Simulation summary

Na2UO4 (Cmmm); r2SCAN; bulk modulus K: 44 GPa
trigonal InAlIrO6 (P-31c, trigonal); r2SCAN; bulk modulus K: 183 GPa
triclinic C4H7ON (P-1, triclinic); r²SCAN+rVV10; bulk modulus K: 14 GPa
BiSbTe (Pnma); r²SCAN+rVV10; bulk modulus K: 28 GPa